{"formula": "amorphous WO3 with 4.1 OH per nm² (a model of tungsten's native oxide)", "case": "reaction [C5H13O2Si]* + Ru(tmm)(CO)3 → [C5H13O2Si]Ru(tmm)(CO)2* + CO (Ru(tmm)(CO)3 = tricarbonyl(trimethylenemethane)ruthenium) at a full inhibitor layer of trimethoxy(propyl)silane (bound by Si(nPr)(OMe)3 + H* → SiC5H13O2* + CH4O; 2.0 per nm²), less one molecule per cell,, 1.46 nm² cell", "xc": "HSE06-D3(BJ)//r2SCAN+rVV10", "remark": "not checked against measurements; one patch of a glass that a learned potential made", "reaction energy to the adsorbed products, relative to the separated reactants [eV]": 0.73, "reaction energy including product desorption, relative to the separated reactants [eV]": 0.98}